First-principles data

amorphous In-Ga-Zn-O (In:Ga:Zn = 1:2:1), In atom (neighbours O at 2.03, 2.13, 2.13 and 2.22 Å; nearest metal Ga at 2.93 Å; 2.25 Å from the defect) at an O vacancy (charge +1; the missing O was bonded to 2 In and 1 Ga; nearest metals Ga at 1.9 Å, In at 2.2 Å, In at 2.3 Å, Zn at 2.9 Å and In at 3.7 Å)
functional: LAK on r2SCAN geometries
remark: not checked against measurements; a learned potential made the glass; the isotropic part lacks core polarization; this form is never the stable one in HSE06
isotropic ¹¹⁵In HFCC: 409 MHz
principal hyperfine parameter Aii of ¹¹⁵In (smallest in magnitude): 385 MHz
principal value of A(¹¹⁵In) with the second-largest magnitude: 387 MHz
principal value of A(¹¹⁵In) with the largest magnitude: 454 MHz